First-principles data

## Ba3SrZr2O8 (Amm2), +1.5% uniaxial strain along [001]
SevenNet-l3i5 (machine-learned potential) results
E_strain: 1.814 meV atom⁻¹
uniaxial stress σ (positive in tension): 2.216 GPa

## ordered In0.5Al0.5N (#26), +1.6% biaxial strain in the (001) plane
LDA results
V/N: 13 Å3/atom

## Na2AlBC2 (#187)
GGA-PBEsol results
calculated band gap: 0.0 eV

## L12 Ni3Pt (Pm-3m), +0.75% biaxial strain in the (001) plane
MEAM (force field) results
V/N: 12 Å3/atom

## SiGe9 (Imm2)
GFN1-xTB (tight binding) results
VRH shear modulus G: 34.29 GPa
Young's modulus (Voigt–Reuss–Hill average): 88.24 GPa

## ordered Hf0.4Zr0.6N (#166), +0.5% uniaxial strain along [010]
r²SCAN results
V/N: 12 Å3/atom

## TaMoCN (#160)
r²SCAN results
remark: doubtful: it includes the strain energy of another functional's geometry
heat of formation: -0.6 eV/atom

## AlN (aluminium nitride), +2.4% uniaxial strain along [0001]
SevenNet-0 (machine-learned potential) results
E_strain: 5.347 meV atom⁻¹
uniaxial stress σ (positive in tension): 6.856 GPa

## ordered Hf0.5Ti0.5O2 (#12), -0.8% biaxial strain in the (001) plane
GGA-PBEsol results
remark: doubtful
reciprocal of the direction-averaged inverse hole effective mass: 1.797 m₀

## ordered Sc0.6Ga0.2Al0.2N (#107), -1.5% biaxial strain in the (001) plane
GGA-PBEsol results
E_strain: 6.730 meV atom⁻¹
average of the two in-plane principal stresses (tension taken as positive): -6.986 GPa

## HfPtS4 (P2/m), +1.5% biaxial strain in the (100) plane
optB88-vdW results
lowest optical phonon frequency at Γ (imaginary shown as negative): -65.41 cm-1

## CuFeV4O12 (#2), -0.5% uniaxial strain along [100]
CHGNet 0.3.0 (machine-learned potential) results
V/N: 13 Å3/atom

## TlKPb2I6 (#123)
HSE06@PBE results
calculated Eg (direct): 1.824 eV

## ZnSnCTe (#24), +2% biaxial strain in the (001) plane, other dimensions held
GGA-PBE results
mean nearest-neighbour distance: 2.335 Å
min. Sn–1NN distance: 2.259 Å
first-shell Sn bond distance (max.): 2.259 Å

## AuAgSn2In2 (#187)
GGA-PBEsol results
heat of formation: 0.0 eV/atom

## GaB3N3As (#8)
rev-vdW-DF2 results
min. N–1NN distance: 1.426 Å
first-shell N bond distance (max.): 1.583 Å